According to r2SCAN on HSE06 geometries, Si on Al's site next to a vacancy of O in alpha-Al2O3 [R-3c] (charge 0, spin 1/2, about C1 symmetry) (remark: this charge is never the stable one) has a summed spin population Σρ(Al) of 0.42 electrons, a summed spin population Σρ(O) of 0.32 electrons and a summed spin population Σρ(Si) of 0.26 electrons.